{"compound": "ordered Ta0.5Nb0.5Co2", "space_group": "P-3m1", "system": "P-3m1 order with 62% unlike pairs", "method": "HSE", "remark": "doubtful: it includes the strain energy of another functional's geometry", "energy relative to the P63mc order [meV/atom]": 4.084}
{"compound": "SrCaNI", "space_group": "P-6m2", "system": "P3m1 order with 0% unlike pairs", "method": "PET-OMat-S (machine-learned potential)", "energy relative to the P63mc order [meV/atom]": 1.391}
{"compound": "SbSeBr", "space_group": "P3m1", "system": "P3m1 order with 38% unlike pairs", "method": "LDA", "remark": "doubtful: it includes the strain energy of another functional's geometry", "energy relative to the P63mc order [meV/atom]": 3.567}
{"compound": "ordered GaTe0.5S0.5", "space_group": "P3m1", "system": "P3m1 order with 33% unlike pairs", "method": "HSE06+D3", "energy relative to the P63mc order [meV/atom]": 0.373}
{"compound": "TaTiPtAl3", "space_group": "P-6m2", "method": "PET-MAD-S 1.6 (machine-learned potential)", "energy relative to the P63mc order [meV/atom]": 3.213}
{"compound": "ordered GaSb0.25As0.75", "space_group": "Cmc21", "method": "HSE", "energy relative to the P63mc order [meV/atom]": 2.943}